{"formula": "MgSc2B6", "sg": "P6/mmm, No. 191", "xc": "PET-MAD-S 1.6 (machine-learned potential)", "elastic constant C44 [GPa]": 124.0, "Poisson's ratio (Hill average)": 0.135, "longitudinal speed of sound in a polycrystal [km/s]": 10.15, "transverse speed of sound in a polycrystal [km/s]": 6.593, "elastic Debye temperature [K]": 1004}
{"formula": "La2RuRhGe2", "sg": "P-4m2", "xc": "PET-OMat-S (machine-learned potential)", "elastic constant C44 [GPa]": 20.69, "Poisson's ratio (Hill average)": 0.262, "longitudinal speed of sound in a polycrystal [km/s]": 3.754, "transverse speed of sound in a polycrystal [km/s]": 2.132, "elastic Debye temperature [K]": 250.9}
{"formula": "HfTiSi", "sg": "I4/mmm, No. 139", "xc": "PET-MAD-S 1.6 (machine-learned potential)", "elastic constant C44 [GPa]": 74.25, "Poisson's ratio (Hill average)": 0.283}
{"formula": "LuNbN2", "sg": "P63/mmc, No. 194", "xc": "DFT (PBEsol)", "elastic constant C44 [GPa]": 195.9, "Poisson's ratio (Hill average)": 0.213, "longitudinal speed of sound in a polycrystal [km/s]": 6.928, "transverse speed of sound in a polycrystal [km/s]": 4.184, "elastic Debye temperature [K]": 611.8}
{"formula": "ScAuTe2", "sg": "R-3m, No. 166", "xc": "SevenNet-0 (machine-learned potential)", "elastic constant C44 [GPa]": 8.90, "Poisson's ratio (Hill average)": 0.358}
{"formula": "KCu2BiCl6", "sg": "R-3, No. 148", "xc": "PET-OMAD-S (machine-learned potential)", "elastic constant C44 [GPa]": 4.66, "Poisson's ratio (Hill average)": 0.373, "longitudinal speed of sound in a polycrystal [km/s]": 2.592, "transverse speed of sound in a polycrystal [km/s]": 1.166, "elastic Debye temperature [K]": 128.7}
{"formula": "IrRhAgGa", "sg": "F-43m, No. 216", "xc": "HSE06 hybrid DFT", "elastic constant C44 [GPa]": 77.52, "Poisson's ratio (Hill average)": 0.378, "longitudinal speed of sound in a polycrystal [km/s]": 4.573, "transverse speed of sound in a polycrystal [km/s]": 2.025, "elastic Debye temperature [K]": 278.4}
{"formula": "LaZrPd2Sb2", "sg": "P-3m1, No. 164", "xc": "SevenNet-0 (machine-learned potential)", "elastic constant C44 [GPa]": 26.73, "Poisson's ratio (Hill average)": 0.391, "longitudinal speed of sound in a polycrystal [km/s]": 3.892, "transverse speed of sound in a polycrystal [km/s]": 1.649, "elastic Debye temperature [K]": 194.4}
{"formula": "Hg6ZnS2Se5", "sg": "R3m", "xc": "DFT (PBEsol)", "elastic constant C44 [GPa]": 13.81, "Poisson's ratio (Hill average)": 0.370, "longitudinal speed of sound in a polycrystal [km/s]": 3.150, "transverse speed of sound in a polycrystal [km/s]": 1.431, "elastic Debye temperature [K]": 160.4}
{"formula": "ordered In0.2Ga0.8Sb", "sg": "I-4m2, No. 119", "xc": "SevenNet-l3i5 (machine-learned potential)", "elastic constant C44 [GPa]": 19.14, "Poisson's ratio (Hill average)": 0.244, "Vickers hardness (empirical estimate) [GPa]": 2.415, "longitudinal speed of sound in a polycrystal [km/s]": 2.965, "transverse speed of sound in a polycrystal [km/s]": 1.725, "elastic Debye temperature [K]": 181.4}
{"formula": "CaPdSiN", "sg": "P4/nmm", "xc": "PET-OMAD-S (machine-learned potential)", "elastic constant C44 [GPa]": 59.22, "Poisson's ratio (Hill average)": 0.294, "longitudinal speed of sound in a polycrystal [km/s]": 6.121, "transverse speed of sound in a polycrystal [km/s]": 3.308, "elastic Debye temperature [K]": 440.5}
{"formula": "Mg3Sc2Fe", "sg": "P4/mmm, No. 123", "xc": "MACE-MPA-0 (machine-learned potential)", "elastic constant C44 [GPa]": 34.90, "Poisson's ratio (Hill average)": 0.259, "longitudinal speed of sound in a polycrystal [km/s]": 5.640, "transverse speed of sound in a polycrystal [km/s]": 3.218, "elastic Debye temperature [K]": 387.7}
{"formula": "Na2BaSrSb2", "sg": "P-4m2", "xc": "PET-OMAD-S (machine-learned potential)", "elastic constant C44 [GPa]": 6.85, "Poisson's ratio (Hill average)": 0.348, "longitudinal speed of sound in a polycrystal [km/s]": 3.046, "transverse speed of sound in a polycrystal [km/s]": 1.471, "elastic Debye temperature [K]": 146.4}
{"formula": "CaLaAuGa", "sg": "F-43m, No. 216", "xc": "DFT (PBEsol)", "elastic constant C44 [GPa]": 32.65, "Poisson's ratio (Hill average)": 0.325, "longitudinal speed of sound in a polycrystal [km/s]": 3.505, "transverse speed of sound in a polycrystal [km/s]": 1.786, "elastic Debye temperature [K]": 204.9}
{"formula": "Mo6BGe2", "sg": "P-31m, No. 162", "xc": "PET-MAD-S 1.6 (machine-learned potential)", "elastic constant C44 [GPa]": 69.25, "highest zone-centre vibration of the computed cell [cm⁻¹]": 682.3, "Poisson's ratio (Hill average)": 0.326, "longitudinal speed of sound in a polycrystal [km/s]": 5.156, "transverse speed of sound in a polycrystal [km/s]": 2.622, "elastic Debye temperature [K]": 344.4}
{"formula": "RbMg4PAs2", "sg": "P4/mmm, No. 123", "xc": "PET-MAD-S 1.6+D3(BJ) (machine-learned potential)", "elastic constant C44 [GPa]": 10.53, "Poisson's ratio (Hill average)": 0.226, "longitudinal speed of sound in a polycrystal [km/s]": 4.443, "transverse speed of sound in a polycrystal [km/s]": 2.643, "elastic Debye temperature [K]": 299.2}